Crystal, Symmetry, System, Functional, Result
Ag2FeSiS4, Pc, "In_Si, on 1 of 4 sublattice sites", r²SCAN, net spin magnetic moment per cell 17 μB; maximum atom-resolved spin moment 3.474 μB
AgCu3Al12, Fmmm, -, HSE03, density of states N(E) averaged over approximately EF ± 0.4 eV 0.261 states/eV per atom
CaY3 intermetallic, P-6m2, "Sr_Y (next to 12 Y), on 1 of 27 sublattice sites", HSE06, density of states N(E) averaged over approximately EF ± 0.4 eV 1.319 states/eV per atom
TiNb3MoNi, I4/mmm, -, PBEsol, volume 15.7 Å³/atom